First-principles data

r2SCAN+rVV10 gives the etch step (*N)SiF3 + HF(g) + H2O(g) → *NH + H2O(g) + SiF4(g) (HF breaking the last Si-N back bond, with H2O as the proton's relay; once the site has reacted with 2 HF) on β-Si3N4(0001) with 6.0 OH and 6.0 NH per nm² (1.50 nm² cell) (remark: the surface is metastable, as it has a lower form) a length of the new N-H bond in the product of 1.02 Å.